Calculated properties

| compound | symmetry | case | method | cohesive energy [eV per atom] | measured |
|---|---|---|---|---|---|
| AlB2-type TaB2 | P6/mmm | - | DFT-r2SCAN | 7.46 | cohesive energy 502.9 kcal/mol, or 7.269 eV per atom (derived from formation enthalpy at 298 K) |
| tetragonal BiOBr | P4/nmm | - | r2SCAN+rVV10 | 3.59 | - |
| aluminum oxide chloride | Pmmn, #59 | - | DFT-r2SCAN | 5.21 | - |
| MgO | Fm-3m | - | DFT-r2SCAN | 5.26 | cohesive energy 1000 kJ/mol |
| γ-indium monoselenide | - | geometry from r2SCAN plus rVV10 nonlocal correlation | RPA | 3.04 | - |
| KH | Fm-3m | on the r2SCAN structure | diffusion Monte Carlo | 1.91 | cohesive energy 1.89 eV per atom |
| bismuth oxyselenide | I4/mmm, #139 | - | DFT-r2SCAN | 3.58 | - |
| cubic BaZrO3 | Pm-3m | on the r2SCAN structure | RPA | 6.61 | - |
| phosphoric acid | P2<sub>1</sub>/c, #14 | geometry from r2SCAN plus rVV10 nonlocal correlation | RPA | 4.09 | cohesive energy 3243.3 kJ/mol (298 K) |
| α-bismuth trioxide | P2<sub>1</sub>/c, #14 | r2SCAN-optimized structure | RPA | 3.78 | cohesive energy 1735.6 kJ/mol (298 K, standard enthalpy of atomisation) |
| Cu2ZnSnS4 | I-4 | - | DFT-r2SCAN | 3.60 | - |
| monoclinic lanthanum dititanate | - | - | DFT-r2SCAN | 7.01 | - |
| orthorhombic lanthanum gallate | - | - | DFT-r2SCAN | 6.00 | - |
| Fe2P-type GePt<sub>2</sub> | - | - | DFT-r2SCAN | 5.42 | - |
| MnP-type iridium monosilicide | Pnma, #62 | - | DFT-r2SCAN | 6.63 | - |
| intermetallic Lu<sub>5</sub>Sn<sub>3</sub> | P6<sub>3</sub>/mcm, #193 | - | r2SCAN+rVV10 | 4.94 | - |